DFT results

Calculations on ZrTiNi$_8$As$_4$ in No. 65 with DFT (PBEsol) yield a mean distance from Ti to its 18 nearest neighbours of 2.967 Å.